First-principles data

hydroxylated α-cristobalite SiO2(101) (single silanols, 4.9 OH/nm²), band of the Hf-N stretch of N bonded to two C and Hf (mixed with the torsion of CH3 bonded to C; one mode per cell) at the reacting site after the step O-H* + Hf(NEt2)4 → O-Hf(NEt2)3* + HNEt2, lateral cell size 1.6 nm² by rev-vdW-DF2 (remark: such values missed their lab check in r2SCAN+rVV10; the product may have lower forms; less sure, as it couples to atoms that were held) => band position (harmonic approximation) 306 1/cm
β-Si3N4(0001) with 6.0 NH2 and 6.0 NH per nm², band of the antisymmetric N-H stretch of hydrogen-bonded NH2 bonded to Hf and Si (one mode per cell) at the reacting site before the step N-H* + N-HfCl3* → (N)2HfCl2* + HCl (earlier: HfCl4 binds at N-H and loses Cl as HCl), 1.5 nm² cell by rev-vdW-DF2 (remark: such values missed their lab check in r2SCAN+rVV10) => band position (harmonic approximation) 3352 1/cm